Calculated properties

Formula, Symmetry, System, Functional, Remark, Result
Pd2NiTe6, P-31m, -, BEEF-vdW, -, formation energy -0.25 eV/atom
(100) Pd8SbP2 surface, C2/m, 10.6 Å film, r²SCAN+SOC, -, work function 4.70 eV
(11-20) YInSn surface, P3m1, 4.6 Å film, GGA-PBEsol, -, work function 4.33 eV
(100) Si2CSn surface, Fmm2, 16.5 Å film, vdW-DF2, -, calculated smallest direct gap 0.813 eV
ZrPt6Sn, P4/mmm, "W substituting for Zr, 1 in 4", GGA-PBEsol, -, density of states within about 0.4 eV of the Fermi level 0.456 states/eV per atom
YGa3Cu4O8, C2/m, -, GGA-PBEsol, -, energy of mixing from YCuO2 and GaCuO2 in the P63/mmc structure 80.97 meV/atom
Na2SrO2, P-3m1, "substitutional Ba impurity at the Sr site, 1 in 6", r²SCAN-L, -, calculated widest gap near the Fermi level 3.026 eV; calculated gap between filled and empty levels 3.026 eV
Ni3PtPd8Tl4, I4/mmm, -, r²SCAN, -, density 13.23 g/cm³; mean distance to the nearest neighbour 2.760 Å; lattice constant a 8.104 Å; lattice constant c 7.795 Å; mean distance from Pt to its 12 nearest neighbours 2.863 Å; mean distance from Ni to its 12 nearest neighbours 2.818 Å
BaPbHf2O6, Amm2, "Zr substituting for Hf, 1 in 6", HSE, doubtful: it includes the strain energy of another functional's geometry, substitution energy 0.17 eV
W2S3Se, R3m, -, rev-vdW-DF2, -, bulk modulus 57 GPa
Ta8Ga2AlGeC4, Imm2, -, SOGGA, -, density of states within about 0.4 eV of the Fermi level 0.380 states/eV per atom
MgZr3Pt2PdAl2, Cm, "neutral Mg antisite on the Pt site, 27-atom cell", r²SCAN, -, mean outward shift of the defect site's first shell of neighbours 0.099 Å; largest shift of a host atom 0.257 Å
(001) MgScNi surface, Cmcm, 7.5 Å film, r²SCAN, -, mean distance to the nearest neighbour 2.558 Å; distance between the film's outermost nuclei 5.764 Å; shortest distance between two atoms 2.440 Å
(101) Mg2TiAu3 surface, P4/mmm, 12.0 Å film, r²SCAN, -, work function 3.98 eV
(110) MnCo4Ga5 surface, P4/mmm, 7.9 Å film, MACE-MPA-0 (machine-learned potential), -, surface energy 1.43 J/m2
CaGe2P2, R-3m, "2D sheet, 1 layer", rVV10, -, calculated smallest direct gap 1.379 eV
(101) Pt2AgZn2 surface, P4/mbm, 10.5 Å film, r²SCAN, -, density of states within about 0.2 eV of the Fermi level 0.313 states/eV per atom
(001) LaBiO4 surface, C2/c, 4.1 Å film, r²SCAN, -, surface energy 0.71 J/m2
Rb2NaRhBr6, -, "(10-10) thin film, about 13 Å thick (on the ordered crystal's own axes), with K for the outermost Rb", sX-LDA, -, ionization potential 6.78 eV
LaPdGe2, Cmcm, "(001) surface, 6.6 Å film", HSE, -, calculated band gap 0.00 eV
Fe9Ge, C2/m, -, MACE-MPA-0 (machine-learned potential), -, lowest optical phonon at the zone centre (negative if imaginary) 136.9 cm⁻¹
(11-20) TaSi2C3 surface, P3m1, 7.0 Å film, PET-OMat-S (machine-learned potential), -, surface energy 1.23 J/m2
TaNb3W3Mo, R3m, "substitutional vanadium impurity at the Ta site, 1 in 4", HSE, -, density of states within about 0.4 eV of the Fermi level 0.637 states/eV per atom
VRu3Si2, P4/mmm, -, OFR2, -, calculated band gap 0.00 eV
Ag2CdSiSe4, I-42m, "substitutional Cu impurity at the Cd site, 1 in 4", r²SCAN, -, lattice constant a 5.768 Å; lattice constant c 12.09 Å; mean distance from the doped site to its 4 nearest neighbours 2.472 Å; change in volume per atom -2.288 %
BaLa2O4, Fd-3m, "substitutional Y impurity at the La site, 1 in 8", MACE-MPA-0 (machine-learned potential), -, substitution energy -0.14 eV
Co7Ge, Pmm2, "neutral Ge vacancy, 32-atom cell, Ge-rich", MACE-MPA-0 (machine-learned potential), -, formation energy 2.07 eV
(100) Ca4BiTe2Br surface, I4/mmm, 6.3 Å film, GAM, -, electron affinity 2.73 eV
(11-20) Co3Ag surface, P-6m2, 3.9 Å film, GGA-PBEsol, -, work function 4.48 eV
LuSbI6, C2, -, rVV10, without LO-TO splitting, highest zone-center phonon 152 cm-1
La4SiAs2Se, P2/m, "substitutional P impurity at the Si site, 1 in 4", r²SCAN, "doubtful: the average over energy may be far from the value at the Fermi level itself, and can even change the other way", density of states within about 0.4 eV of the Fermi level 0.215 states/eV per atom
MnRuNiAl, F-43m, -, r²SCAN, -, magnetic moment 1.02 μB/atom